formula & symmetry & case & measured & theory & result \\
\hline
tetragonal Zr$_{2}$In$_{3}$Al$_{3}$ & P$\bar{4}$m2, #115 & - & - & PBE & V/N 20 Å³/atom \\
rhombohedral Cd$_{3}$Pr & R$\bar{3}$m, #166 & +1% isotropic strain within the (0001) plane & - & PET-OMat-S (machine-learned potential) & strain energy E$_{s}$ 1.269 meV atom⁻¹; average in-plane stress (σ$_{xx}$ + σ$_{yy}$)/2 (tensile > 0) 0.820 GPa \\
trigonal TiVCSn & P3m1, #156 & - & - & PBE & E$_{f}$ 0.1 eV atom⁻¹ \\
K2Ti7V2O19 & C2/m & - & - & PBE+U & V/N 12 Å³/atom \\
tetragonal LiOH & P4/nmm, #129 & - & - & PBEsol+D3(BJ)-ATM & ε(0) 8 \\
monoclinic CoNi$_{3}$Si$_{4}$ & Pm, #6 & uniaxial [010] strain of +3% & - & PBE & V/N 12 Å³/atom \\
1T-TaSe$_{2}$ & - & (0001) biaxial strain, ε$_{∥}$ = -3%, ε$_{⊥}$ = 0 & unstrained TaSe2 (phase not stated): band gap = 0 eV (a metal, no gap) & r2SCAN+rVV10 & computed bandgap energy 0.0 eV \\
trigonal LaLuO$_{3}$ & P3m1, #156 & +0.8% isotropic strain within the (0001) plane & - & PBEsol & V/N 14 Å³/atom \\